Within PET-OMat-S (machine-learned potential), IrRu2 (I4/mcm) is found to have a ΔHf of 0.36 eV atom⁻¹.
Within PET-OMAD-S+D3(BJ) (machine-learned potential), hexagonal Mg3ReH7 (P63/mmc, No. 194) is found to have a ΔHf of -0.31 eV atom⁻¹.
Within LAK, orthorhombic ordered Cd0.5Zn0.5Hf2O5 (Amm2, No. 38) (remark: doubtful: it includes the strain energy of another functional's geometry) is found to have a ΔHf of -3.32 eV atom⁻¹.
Within revTPSS, GeSi7 (Pm) (remark: doubtful: it includes the strain energy of another functional's geometry) is found to have a ΔHf of 0.02 eV atom⁻¹.
Ge5C3 (Amm2) was studied in LAK, where its ΔHf equals 0.94 eV atom⁻¹.
tetragonal RbNb4O5F (P4/mmm, No. 123) was studied in PBEsol, where its ΔHf equals -2.44 eV atom⁻¹.
PtWS4 (P2/m) was studied in PBE (remark: doubtful: it includes the strain energy of another functional's geometry), where its ΔHf equals -0.29 eV atom⁻¹.
Within PBEsol, orthorhombic NbGe2 (Fddd, No. 70) (remark: doubtful: it includes the strain energy of another functional's geometry) is found to have a ΔHf of -0.39 eV atom⁻¹. Measurements on NbGe2 (P6222) find a formation enthalpy of -0.301 eV/atom (298 K).
tetragonal NbMo4 (I4/mmm, No. 139) was studied in r2SCAN (remark: doubtful: it includes the strain energy of another functional's geometry), where its ΔHf equals 0.30 eV atom⁻¹.
Within PET-OMat-S (machine-learned potential), tetragonal TlInSSe (P4/mmm, No. 123) is found to have a ΔHf of -0.32 eV atom⁻¹.
Within PBEsol, rhombohedral Pd3Au3Sn2 (R-3m, No. 166) (remark: doubtful: it includes the strain energy of another functional's geometry) is found to have a ΔHf of -0.24 eV atom⁻¹.
GaP (P63/mmc) was studied in AM05 (remark: doubtful: it includes the strain energy of another functional's geometry), where its ΔHf equals -0.02 eV atom⁻¹. When GaP (cubic, F-43m) is measured, the formation enthalpy is -102 kJ/mol.
monoclinic ordered Sb2S0.5Se0.5Te2 (C2/m, No. 12) was studied in revPBE+D3(BJ) (remark: doubtful: it includes the strain energy of another functional's geometry), where its ΔHf equals -0.21 eV atom⁻¹.
Within PBE+D3, rhombohedral GaBSb2 (R3m, No. 160) (remark: doubtful: it includes the strain energy of another functional's geometry) is found to have a ΔHf of 0.27 eV atom⁻¹.
Within r2SCAN, cubic NaS (Pm-3m, No. 221) is found to have a ΔHf of -0.61 eV atom⁻¹. Measurements on Na2S2 (P-62m) find a formation enthalpy of -397 kJ/mol (298 K).
tetragonal Ba2PbSn3O9 (P4/mmm, No. 123) was studied in PBEsol, where its ΔHf equals -2.01 eV atom⁻¹.
orthorhombic CrPtPdNi (Cmmm, No. 65) was studied in PET-OMat-S (machine-learned potential), where its ΔHf equals -0.01 eV atom⁻¹.
rhombohedral Mn2PCl (R-3m, No. 166) was studied in PBEsol (remark: not the ground state), where its ΔHf equals -0.28 eV atom⁻¹.
Within PET-OMat-S+D3(BJ) (machine-learned potential), orthorhombic ordered Al0.75In0.25N (Cmmm, No. 65) is found to have a ΔHf of -0.88 eV atom⁻¹.
Within PBE, monoclinic Ge2BiSbTe5 (Cm, No. 8) (remark: doubtful: it includes the strain energy of another functional's geometry) is found to have a ΔHf of -0.07 eV atom⁻¹.
hexagonal PtPdSi (P-62m, No. 189) was studied in r2SCAN+SOC, where its ΔHf equals -0.71 eV atom⁻¹.
tetragonal Sr2TiSnO6 (P4/mmm, No. 123) was studied in PBEsol (remark: doubtful: it includes the strain energy of another functional's geometry), where its ΔHf equals -2.75 eV atom⁻¹.
rhombohedral Cd2SbI (R-3m, No. 166) was studied in PBE, where its ΔHf equals -0.19 eV atom⁻¹.
monoclinic MoPtSe4 (P2/m, No. 10) was studied in PBEsol (remark: not the ground state; doubtful: it includes the strain energy of another functional's geometry), where its ΔHf equals -0.23 eV atom⁻¹.
Within r2SCAN, tetragonal ordered Hf0.5Zr0.5O2 (P4/nbm, No. 125) is found to have a ΔHf of -3.81 eV atom⁻¹.
PdCo (P-6m2) was studied in PBE, where its ΔHf equals 0.10 eV atom⁻¹.
Within PBEsol, tetragonal K2PbSnF6 (P4/mmm, No. 123) is found to have a ΔHf of -2.38 eV atom⁻¹.
orthorhombic WMoIrAg (Pmm2, No. 25) was studied in SevenNet-0 (machine-learned potential) (remark: doubtful: it relaxed to a cell whose proportions differ from the given one's by over 8%), where its ΔHf equals 0.10 eV atom⁻¹.
Within PBEsol, trigonal Ge3Si2C (P3m1, No. 156) is found to have a ΔHf of 0.35 eV atom⁻¹.
ZnO (F-43m) was studied in r2SCAN (remark: doubtful: it includes the strain energy of another functional's geometry), where its ΔHf equals -1.65 eV atom⁻¹. As measured, ZnO (zincite, P63mc) has a formation enthalpy of -348.3 kJ/mol (298 K).
orthorhombic LiAgNi2F6 (Cmcm, No. 63) was studied in PBE+U, where its ΔHf equals -2.25 eV atom⁻¹.
Within MACE-MPA-0 (machine-learned potential), tetragonal Li2PbSb2O7 (I4/mmm, No. 139) is found to have a ΔHf of -1.66 eV atom⁻¹.